First-principles data

crystal  space group  method  result
Mg4Pt2PdIn  R-3m  DFT-PBEsol  elastic constant C33 182.3 GPa; elastic constant C44 31.67 GPa; Poisson's ratio (Hill average) 0.346; longitudinal speed of sound in a polycrystal 4.056 km/s; transverse speed of sound in a polycrystal 1.968 km/s; elastic Debye temperature 257.9 K
Tl2MnF6  P-3m1  DFT-PBEsol  elastic constant C33 32.23 GPa; elastic constant C44 6.17 GPa; largest spin moment on one atom 2.482 μB; Poisson's ratio (Hill average) 0.367; longitudinal speed of sound in a polycrystal 2.373 km/s; transverse speed of sound in a polycrystal 1.088 km/s